{"formula": "La3PAs2", "sg": "Immm", "xc": "r2SCAN", "volume [Å³/atom]": 29.2}